Computed values

We ran DFT-PBEsol on Li_Ag in tetragonal intermetallic Pt2ZnAg [P4/mmm, No. 123] (substituted fraction x = 1/8) and found that its lattice constant a is 3.944 Å, its lattice constant c is 3.800 Å, its mean distance from the doped site to its 12 nearest neighbours is 2.712 Å and its change in volume per atom is -1.041 %.